| Crystal | Symmetry | System | Method | Result |
|---|---|---|---|---|
| barium cobalt nickel arsenide (BaCoNiAs2) | I-4m2 | at the lattice parameters of BaCoNiP2 | DFT (LDA) | electronic density of states near the Fermi level (within about 0.2 eV) 0.993 states/eV per atom; DOS spin polarization near EF -8.29 %; largest on-site spin moment 0.303 μ_B |
| PdNi2AgSn2 | Cmmm | - | BEEF-vdW | atomic volume 18.9 Å³/atom |
| BaMgAsBr | P4/nmm | (110)-plane biaxial strain: +2% | vdW-DF | min. optical phonon freq. at Γ (imag. as negative) 30.27 1/cm |
| intermetallic ScIn2Al | P4/mmm | - | PET-OMAD-S (machine-learned potential) | min. optical phonon freq. at Γ (imag. as negative) 91.32 1/cm |